Computed values

With r²SCAN, we obtain for La2VRh3As4 (C222) a cell length a of 6.161 Å, a unit-cell edge length b of 6.164 Å and a unit-cell parameter c of 9.980 Å.
Calculations on NiZnGa (No. 131) with LDA (remark: doubtful: it includes the strain energy of another functional's geometry) yield a formation energy per atom of -0.29 eV atom⁻¹.
Calculations on a neutral tellurium vacancy in Hf3S4Te2 (No. 164) (cell size N_atoms = 36) with r²SCAN+D3(BJ) yield a mean radial displacement of the defect's first coordination shell (positive outward) of -0.014 Å and a max. displacement of host atoms of 0.061 Å.
With GGA-PBEsol, we obtain for Y6PtZn5 (Cmmm) a volume of 21.5 Å3/atom.
Calculations on Hf4CN3 (P4/mmm) with SevenNet-0 (machine-learned potential) (remark: without LO-TO splitting) yield a maximum zone-center phonon frequency (no LO-TO splitting) of 572 cm^-1.
With r²SCAN, we obtain for the (111) surface of Ni (Fm-3m) (12.0 Å film) an average DOS within approximately ±0.2 eV of the Fermi level of 1.150 states/eV per atom, a spin polarisation near the Fermi level of -74.40 % and a highest spin magnetic moment among all atomic sites of 0.798 μB.
With HSE12s, we obtain for Cs2PdTeO6 (No. 164) a calculated bandgap energy of 4.20 eV.
Calculations on Hg3TeSe2 (No. 36) with Stillinger-Weber (force field) yield a bulk modulus of 48 GPa.
With GGA-PBEsol, we obtain for K2YScTe8 (No. 89) a formation energy per atom of -0.89 eV atom⁻¹.
Calculations on an aluminum-on-gallium substitution in In3GaAs4 (No. 38) (sublattice concentration 1/4) with HSE (remark: doubtful: it includes the strain energy of another functional's geometry) yield a ΔE_sub of -0.36 eV.
Calculations on the (11-20) surface of YInSe3 (R3c) (10.6 Å film) with vdW-DF-C09 yield a calculated minimum vertical band gap of 1.214 eV.
With HSE, we obtain for a TlTaF6(001) slab (No. 225) (9.4 Å thick film) a mean nearest-neighbour (NN) spacing of 1.996 Å, a slab thickness between the outermost nuclei of 8.301 Å and a closest atom–atom distance of 1.871 Å.
Calculations on CaTiF6 (R-3) with HSE yield a calculated width of the largest electronic gap close to E_F of 7.044 eV and a calculated energy separation between the highest filled and lowest empty states of 7.044 eV.
Calculations on the (100) surface of BaIrSnGe (P4/nmm) (6.3 Å film) with LDA (remark: doubtful: it includes the strain energy of another functional's geometry) yield a specific surface energy of 1.01 J m⁻².
With LDA+U, we obtain for P substituting for Se (site 3 of 4) in a sheet of VPtSe4 (12.5% P) a total spin magnetic moment of the cell of 1 μB and a highest spin magnetic moment among all atomic sites of 0.844 μB.
Calculations on a Ti2N(10-10) slab (No. 162) (11.8 Å thick film) with r²SCAN+D3(BJ) yield a calculated bandgap energy of 0.00 eV.